DFT (r2SCAN) run on NiBTe₃ [No. 148] finished: cell volume per atom = 24 Å^3/atom
r2SCAN+rVV10 run on NdFeTe3 [Pnma] finished: cell volume per atom = 27 Å^3/atom